DFT results

SnGeO4 (Pnc2); HSE06@PBE; theoretical max. energy gap near E_F: 3.113 eV; theoretical highest occupied to lowest unoccupied eigenvalue gap: 3.113 eV